{"formula": "As5Ga6P", "sg": "No. 156", "case": "Be atom occupying a Ga lattice site (Be_Ga) (site 4 of 6), 1 out of 18", "xc": "MS2", "remark": "doubtful: it includes the strain energy of another functional's geometry", "ΔE_sub [eV]": 0.63}
{"formula": "ordered Mg0.75Zn0.25O", "sg": "No. 65", "case": "Al atom occupying a Zn lattice site (Al_Zn), 1 out of 4", "xc": "PET-OMat-S (machine-learned potential)", "ΔE_sub [eV]": -0.89}
{"formula": "6R-CaSi2", "case": "In atom occupying a Si lattice site (In_Si) (site 1 of 2), 1 out of 16", "xc": "DFT (PBEsol)", "ΔE_sub [eV]": 0.76}
{"formula": "CNTi2", "sg": "No. 123", "case": "Nb atom occupying a Ti lattice site (Nb_Ti) (next to 2 C and 4 N), 1 out of 16", "xc": "PET-MAD-S 1.6 (machine-learned potential)", "ΔE_sub [eV]": 1.25}
{"formula": "AlAs4Ga5Sb2", "sg": "No. 1", "case": "Pb atom occupying a Ga lattice site (Pb_Ga) (site 3 of 5), 1 out of 10", "xc": "r²SCAN+rVV10", "remark": "doubtful: it includes the strain energy of another functional's geometry", "ΔE_sub [eV]": 1.83}
{"formula": "ordered Mg0.5Zn0.5O", "sg": "No. 123", "case": "N atom occupying an O lattice site (N_O) (next to 4 Mg and 2 Zn), 1 out of 16", "xc": "SevenNet-0 (machine-learned potential)", "ΔE_sub [eV]": 4.55}
{"formula": "HfTiN2", "sg": "P-6m2", "case": "W substituting for Ti, 1 in 9", "xc": "r2SCAN meta-GGA", "ΔE_sub [eV]": 3.18}
{"formula": "Ba2NbO6Zr", "sg": "No. 123", "case": "Ag atom occupying a Ba lattice site (Ag_Ba), 1 out of 8", "xc": "DFT (PBEsol)", "ΔE_sub [eV]": 4.95}
{"formula": "ordered InP0.25As0.5Sb0.25", "sg": "No. 156", "case": "Sn atom occupying a P lattice site (Sn_P), 1 out of 4", "xc": "PET-MAD-S 1.6 (machine-learned potential)", "ΔE_sub [eV]": 1.22}
{"formula": "θ-Al2O3", "sg": "C2/m", "case": "Zr substituting for Al (4-fold site), 1 in 12", "xc": "PET-OMat-S (machine-learned potential)", "ΔE_sub [eV]": 1.41}
{"formula": "ordered Si0.5Ge0.5", "sg": "No. 45", "case": "Al atom occupying a Ge lattice site (Al_Ge), 1 out of 16", "xc": "DFT (PBE)", "ΔE_sub [eV]": 0.10}
{"formula": "CHfOSr", "sg": "No. 160", "case": "P atom occupying an O lattice site (P_O), 1 out of 7", "xc": "MACE-MPA-0 (machine-learned potential)", "ΔE_sub [eV]": 4.80}
{"formula": "N2SeTh2", "sg": "No. 139", "case": "P atom occupying a Se lattice site (P_Se), 1 out of 5", "xc": "SevenNet-0 (machine-learned potential)", "ΔE_sub [eV]": 2.09}
{"formula": "BrSSb", "sg": "No. 62", "case": "Te atom occupying a Br lattice site (Te_Br), 1 out of 8", "xc": "DFT-LDA", "remark": "doubtful: it includes the strain energy of another functional's geometry", "ΔE_sub [eV]": 2.17}
{"formula": "HfO4Si", "sg": "No. 65", "case": "Ga atom occupying a Si lattice site (Ga_Si), 1 out of 4", "xc": "DFT (PBEsol)", "ΔE_sub [eV]": 3.30}
{"formula": "CN2Nb2Zr", "sg": "No. 12", "case": "Sc atom occupying a Zr lattice site (Sc_Zr), 1 out of 5", "xc": "PET-OMat-S (machine-learned potential)", "ΔE_sub [eV]": -0.44}
{"formula": "C2GaV", "sg": "No. 156", "case": "Ge atom occupying a Ga lattice site (Ge_Ga) (4-fold site), 1 out of 8", "xc": "r2SCAN meta-GGA", "ΔE_sub [eV]": -0.35}
{"formula": "LiPS4Zn", "sg": "No. 82", "case": "Ge atom occupying a P lattice site (Ge_P), 1 out of 5", "xc": "r2SCAN meta-GGA", "ΔE_sub [eV]": 1.29}
{"formula": "AgAlSe2", "sg": "No. 24", "case": "Pb atom occupying an Ag lattice site (Pb_Ag), biaxial ε_∥ = -1.5% on (100), doping level 1/8", "xc": "DFT (PBE)", "ΔE_sub [eV]": 1.42}
{"formula": "C6Si5Sn", "sg": "No. 6", "case": "Al atom occupying a Si lattice site (Al_Si) (site 1 of 5), 1 out of 10", "xc": "PET-OMat-S (machine-learned potential)", "ΔE_sub [eV]": 1.16}
{"formula": "S2Se3TeZn6", "sg": "No. 6", "case": "Cl atom occupying a Se lattice site (Cl_Se) (site 3 of 3), 1 out of 6", "xc": "DFT-LDA", "remark": "doubtful: it includes the strain energy of another functional's geometry", "ΔE_sub [eV]": 0.98}
{"formula": "CoNiSi4", "sg": "No. 166", "case": "Ge atom occupying a Si lattice site (Ge_Si) (10-fold site), 1 out of 16", "xc": "r2SCAN meta-GGA", "ΔE_sub [eV]": 0.77}
{"formula": "C4HfTa3", "sg": "No. 221", "case": "O atom occupying a C lattice site (O_C) (next to 2 Hf and 4 Ta), 1 out of 16", "xc": "DFT (PBE)", "remark": "doubtful", "ΔE_sub [eV]": -2.73}
{"formula": "AgGeSc", "sg": "No. 157", "case": "Ga atom occupying a Ge lattice site (Ga_Ge) (next to 6 Ag and 3 Sc), 1 out of 18", "xc": "DFT (PBEsol)", "ΔE_sub [eV]": 0.13}